ZnInGaSe2S2 [P1]
functional: DFT-r2SCAN
low-frequency dielectric constant: 9.4

ordered Mg0.5Zn0.5S [Pmc21], at 300 K
functional: DFT-r2SCAN
cubic anharmonicity of the forces at classical thermal amplitudes as a percentage of the harmonic term: 21
four-phonon share of heat-carrying phonon scattering in per cent: 9
tunnelling contribution as a percentage of thermal conductivity: 1

strontium nickel zirconium sulfide (Sr2Ni2ZrS5) [C2/m]
functional: DFT-r2SCAN
1D u_rms(Sr) at 298 K: 0.106 Å
1D u_rms(Ni) at 298 K: 0.098 Å
1D u_rms(Zr) at 298 K: 0.091 Å
1D u_rms(S) at 298 K: 0.091 Å

barium copper oxide (BaCu2O2) [I41/amd]
functional: DFT-r2SCAN
high-frequency edge of the phonon DOS: 638 cm-1
highest Γ-point LO phonon wavenumber: 638 cm-1
mean vibrational frequency: 241 cm-1
TD derived from the average phonon frequency: 463 K
largest frequency gap in the phonon band structure: 185 cm-1
zero-point energy (ZPE): 44.9 meV atom⁻¹

strontium selenide (SrSe2) [I4/mcm], at 300 K
functional: r2SCAN+rVV10
a-axis κph within one 100 nm crystallite: 2.7 W/mK
κL along b in a single 100 nm grain: 2.7 W/mK
κL ∥ c (within one 100 nm grain): 2.2 W/mK

barium lanthanum scandium sulfide (Ba3LaScS6) [R-3c]
functional: r2SCAN+rVV10
Sc–S nearest-neighbor distance: 2.60 Å
La–S nearest-neighbor distance: 2.88 Å
Ba–S nearest-neighbor distance: 3.18 Å

Ni2In-type calcium fluoride, free holes
functional: r2SCAN+SOC
absolute Seebeck coefficient S(T = 900 K) at doping level N = 1e+18 cm⁻³: 839 μV/K
absolute Seebeck coefficient S(T = 900 K) at doping level N = 1e+19 cm⁻³: 641 μV/K
absolute Seebeck coefficient S(T = 900 K) at doping level N = 1e+20 cm⁻³: 443 μV/K
absolute Seebeck coefficient S(T = 900 K) at doping level N = 1e+21 cm⁻³: 251 μV/K

Pd2GeO6 [C2/m], at 600 K
functional: r2SCAN+rVV10
ω at 50% κph accumulation (100 nm grains): 130 cm-1
ω at 90% κph accumulation (100 nm grains): 261 cm-1

Ba3Ge6O9N4 [P3], electrons in the conduction band
functional: r2SCAN+SOC
maximum S²σ/τ at 300 K: 2.6 ×10¹⁰ W/(m K² s)
maximum S²σ/τ at 600 K: 7.1 ×10¹⁰ W/(m K² s)
maximum S²σ/τ at 900 K: 13 ×10¹⁰ W/(m K² s)

YGa2 intermetallic [P6/mmm]
functional: DFT-r2SCAN
Raman shift Δν̃ of the most intense peak: 275 cm-1

TlZnPO4 [P21]
functional: DFT-r2SCAN
remark: signs depend on the cell's orientation
Pockels coefficient r22: -1.91 pm/V
Pockels coefficient r43: 1.30 pm/V
Pockels coefficient r32: 1.15 pm/V
Pockels coefficient r41: 0.61 pm/V
Pockels coefficient r12: 0.57 pm/V
Pockels coefficient r52: -0.46 pm/V

Ag2CdGeS4 [Pna21]
functional: DFT-r2SCAN
mh* (Fröhlich model): 1.2 m_0
Fröhlich-model mass m* of conduction electrons: 0.17 m_0

molybdenum sesquioxide [R-3c], at 300 K
functional: r2SCAN+U
median free path of the heat carriers: 100 nm
median vg of heat-carrying phonons: 3.7 km s⁻¹
thermal-conductivity-weighted median phonon lifetime: 27 ps

Na4CdP2 [R-3m]
functional: r2SCAN+rVV10
vibrational free energy at 50 K: 29 meV atom⁻¹
vibrational free energy at 100 K: 25 meV atom⁻¹
vibrational free energy at 200 K: 4 meV atom⁻¹
vibrational free energy at 298 K: -28 meV atom⁻¹
vibrational free energy at 600 K: -168 meV atom⁻¹
vibrational free energy at 1000 K: -414 meV atom⁻¹

In2GeS4 [C2/m], electrons in the conduction band
functional: r2SCAN+SOC
remark: The undoped crystal's own electrons and holes change the coefficient by 10 μV/K or more up to 10¹⁹ per cm³ at 900 K, and the second set's often at heavier doping and lower temperature too. Those values hang on the gap, and on giving electrons and holes the same relaxation time. r2SCAN usually makes a gap too narrow. HSE06 gives these bands a gap of 1.15 eV
absolute Seebeck coefficient S(T = 900 K) at doping level N = 1e+18 cm⁻³: -276 μV/K
absolute Seebeck coefficient S(T = 900 K) at doping level N = 1e+19 cm⁻³: -418 μV/K
absolute Seebeck coefficient S(T = 900 K) at doping level N = 1e+20 cm⁻³: -242 μV/K
absolute Seebeck coefficient S(T = 900 K) at doping level N = 1e+21 cm⁻³: -88 μV/K

Sr2Hf3O8 [C2/m]
functional: DFT-r2SCAN
Fröhlich α (holes): 5.74
average longitudinal optical (LO) phonon energy: 68 meV

sodium neptunium oxide (Na4NpO5) [I4/m]
functional: DFT-r2SCAN
vibrational free energy at 50 K: 54 meV atom⁻¹
vibrational free energy at 100 K: 52 meV atom⁻¹
vibrational free energy at 200 K: 42 meV atom⁻¹
vibrational free energy at 298 K: 23 meV atom⁻¹
vibrational free energy at 600 K: -74 meV atom⁻¹
vibrational free energy at 1000 K: -259 meV atom⁻¹

Li4Ga3Si3O12Br [P-43n]
functional: DFT-r2SCAN
high-frequency edge of the phonon DOS: 1022 cm-1
mean vibrational frequency: 445 cm-1
TD derived from the average phonon frequency: 853 K
largest frequency gap in the phonon band structure: 212 cm-1
zero-point energy (ZPE): 82.7 meV atom⁻¹
mass-specific isochoric heat capacity at 298 K: 0.662 J/g·K

magnesium platinum oxide (Mg2Pt3O8) [C2/m]
functional: r2SCAN+SOC
Seebeck coefficient S of the undoped material in its most conductive direction at 900 K: -563 μV/K
900 K undoped thermopower along the axis of second-highest σ: -194 μV/K
intrinsic S at T = 900 K along the principal axis with the smallest σ: -168 μV/K

CrSbF4 [Pmn21]
functional: r2SCAN+U
calculated band gap: 1.14 eV

Ba3Ta2MoO9 [P-3m1]
functional: r2SCAN+U
1D u_rms(Ba) at 298 K: 0.076 Å
1D u_rms(Ta) at 298 K: 0.051 Å
1D u_rms(Mo) at 298 K: 0.051 Å
1D u_rms(O) at 298 K: 0.079 Å

Ba2OTe [Cmcm], at 300 K
functional: r2SCAN+rVV10
cubic anharmonicity of the forces at classical thermal amplitudes as a percentage of the harmonic term: 20
four-phonon share of heat-carrying phonon scattering in per cent: 19
tunnelling contribution as a percentage of thermal conductivity: 9

TbBi2O4Cl [P4/mmm], at 600 K
functional: DFT-r2SCAN
median speed of the phonons responsible for heat conduction along the easiest heat-flow direction: 2.0 km s⁻¹
median phonon scattering time for heat-carrying modes in the direction of best heat conduction: 5.7 ps

Ag2HgSiTe4 [I-42m]
functional: r2SCAN+SOC
remark: The undoped crystal's own electrons and holes change the coefficient by 10 μV/K or more up to 10¹⁸ per cm³ at 300 K, up to 10¹⁹ at 600 K and up to 10²⁰ at 900 K, and the second set's often at heavier doping and lower temperature too. Those values, of which some even have their sign reversed, hang on the gap, and on giving electrons and holes the same relaxation time. r2SCAN usually makes a gap too narrow. HSE06 gives these bands a gap of 0.48 eV
conductivity-to-relaxation-time ratio (undoped, a direction, 300 K): 0.14 ×10¹⁸ per Ω m s
conductivity-to-relaxation-time ratio (undoped, a direction, 600 K): 0.85 ×10¹⁸ per Ω m s
conductivity-to-relaxation-time ratio (undoped, a direction, 900 K): 2.6 ×10¹⁸ per Ω m s
σcc/τ at zero doping and T = 300 K: 0.10 ×10¹⁸ per Ω m s
σcc/τ at zero doping and T = 600 K: 0.57 ×10¹⁸ per Ω m s
σcc/τ at zero doping and T = 900 K: 1.5 ×10¹⁸ per Ω m s